First-principles data

crystal	case	theory	remark	activation barrier with respect to the separately adsorbed reactants [eV]
the reaction TiH(N(CH3)2)2Cl* + H* → Ti(N(CH3)2)2Cl* + H2* on Al-terminated Al3Ti(110)	-	optB88-vdW//rev-vdW-DF2	the same calculation in rev-vdW-DF2 missed its lab check; the saddle is only one stage's, and another may be higher; DFT didn't follow the whole path	0.82
reaction CoCl2* + Si* → CoCl* + SiCl* on Co/Si-terminated CoSi(100)	-	optB88-vdW//rev-vdW-DF2	the same calculation in rev-vdW-DF2 missed its lab check; the saddle is only one stage's, and another may be higher; the barrier may be too low, as DFT didn't follow the whole path; DFT didn't follow the whole path; the top lies below the separated reactants or products	0.08
step in which adsorbed MoF$_{5}$ and adsorbed SiCl$_{3}$ react to give adsorbed MoF$_{4}$ and adsorbed SiCl$_{3}$F on Si-terminated Mo$_{3}$Si(110)	-	RPBE//rev-vdW-DF2	further bonds break past the saddle	0.90
reaction Ru(EtCp)2* + H* → Ru(EtCp)* + EtCpH* on Al-terminated RuAl(100)	EtCpH: 1-ethylcyclopentadiene	rev-vdW-DF2	this method missed its lab check; only an estimate, as no saddle converged	2.28
surface reaction TiF(ads) + H(ads) → Ti(ads) + HF(ads) on TiN(100), N/Ti-terminated	-	r²SCAN+rVV10//rev-vdW-DF2	the same calculation in rev-vdW-DF2 missed its lab check; a structure isn't fully relaxed; freeing the products takes more than this barrier; a reactant or product has no intact minimum	2.16
O* + NH$_{3}$* → OH* + NH$_{2}$* on Al-terminated Al$_{3}$Ta(110)	-	RPBE//rev-vdW-DF2	-	0.46
the reaction WOF4* + Al* → WOF3* + AlF* on W(110)	-	r²SCAN+rVV10//rev-vdW-DF2	the same calculation in rev-vdW-DF2 missed its lab check; the path may rise further; only an estimate, as no saddle converged	0.05
reaction MoHCp(CO)3* + O* → MoHCp(CO)2* + CO2* on Mo(110)	-	r²SCAN+rVV10//rev-vdW-DF2	the same calculation in rev-vdW-DF2 missed its lab check; only an estimate, as no saddle converged	1.77